First-principles data

We ran rVV10 on OSr(101̄1) in P6₃/mmc (d_slab = 14.9 Å) (remark: doubtful: it includes the strain energy of another functional's geometry) and found that its surface energy is 1.2 J m⁻².

We ran MEAM (force field) on Co₃Cu(110) in P4/mmm (d_slab = 8.7 Å) and found that its surface energy is 2.0 J m⁻².

We ran MACE-MPA-0 (machine-learned potential) on the (11-20) surface of NaGeBiTe3 in P3m1 (4.3 Å film) and found that its surface energy is 0.2 J m⁻².

We ran PET-OMAD-S (machine-learned potential) on AlSr(112̄0) in R3̄m (d_slab = 8.9 Å) and found that its surface energy is 0.7 J m⁻².

We ran HSE06 on AgCl₃Na₂(010) in Immm (d_slab = 11.1 Å) and found that its surface energy is 0.1 J m⁻².

We ran HSE06 on KO₃Ta(112̄0) in R3̄ (d_slab = 10.9 Å) and found that its surface energy is 0.5 J m⁻².

When CsKNaP(101̄0) in P3̄m1 (d_slab = 13.5 Å) is calculated with PET-OMat-S (machine-learned potential), the surface energy is 0.3 J m⁻².

We ran r²SCAN+SOC on BaPPd(112̄0) in P6̄m2 (d_slab = 6.2 Å) (remark: doubtful: it includes the strain energy of another functional's geometry) and found that its surface energy is 0.9 J m⁻².

We ran GAM on the (010) surface of Ag2CdGeSe3Te in Cm (16.8 Å film) (remark: doubtful: it includes the strain energy of another functional's geometry) and found that its surface energy is 0.2 J m⁻².

We ran PET-OMAD-S (machine-learned potential) on ordered W₀.₂₅Mo₀.₇₅C(100) in Pmn2₁ (d_slab = 5.8 Å) and found that its surface energy is 3.7 J m⁻².

When AgRuTi₄(110) in P4/mmm (d_slab = 4.2 Å) is calculated with HSE06 (remark: doubtful: it includes the strain energy of another functional's geometry), the surface energy is 2.1 J m⁻².

We ran HSEsol on At₂Cl₂Cs₂Sn(100) in I4/mmm (d_slab = 13.9 Å) (remark: doubtful: it includes the strain energy of another functional's geometry) and found that its surface energy is 0.1 J m⁻².

We ran HSE06 on I₅Na₄Tl(100) in Immm (d_slab = 9.1 Å) and found that its surface energy is 0.2 J m⁻².

When the (0001) surface of Ta2NbCo9 in R-3m (6.2 Å film) is calculated with r2SCAN, the surface energy is 2.6 J m⁻².

We ran PBEsol on GaRhZn₂(0001) in P6₃/mmc (d_slab = 15.8 Å) and found that its surface energy is 1.2 J m⁻².

When AgCo₂(101̄1) in P3̄m1 (d_slab = 6.7 Å) is calculated with MACE-MPA-0 (machine-learned potential), the surface energy is 1.3 J m⁻².

When the (001) surface of AgCu in Cmmm (4.1 Å film) is calculated with r2SCAN, the surface energy is 1.3 J m⁻².

When CdInLiSe₃(010) in Cm (d_slab = 8.4 Å) is calculated with r²SCAN+SOC (remark: doubtful: it includes the strain energy of another functional's geometry), the surface energy is 0.4 J m⁻².

We ran r²SCAN+D3(BJ) on the (001) surface of Sc2TiO5 in Cmcm (5.0 Å film) and found that its surface energy is 1.7 J m⁻².

When In₅Ti₂Zr(100) in I4/mmm (d_slab = 6.4 Å) is calculated with HSE06 (remark: doubtful: it includes the strain energy of another functional's geometry), the surface energy is 1.3 J m⁻².

When ordered BaSe₀.₅Te₀.₅(110) in P4/mmm (d_slab = 13.5 Å) is calculated with PBEsol, the surface energy is 0.3 J m⁻².

When O₅RuW(110) in Amm2 (d_slab = 5.4 Å) is calculated with HSE06 (remark: doubtful: it includes the strain energy of another functional's geometry), the surface energy is 0.3 J m⁻².

We ran N12 on In₃NP₂(110) in Cmc2₁ (d_slab = 11.5 Å) (remark: doubtful: it includes the strain energy of another functional's geometry) and found that its surface energy is 0.5 J m⁻².

We ran LDA on Mg₅Zn₄(100) in I4/mmm (d_slab = 4.4 Å) (remark: doubtful: it includes the strain energy of another functional's geometry) and found that its surface energy is 0.9 J m⁻².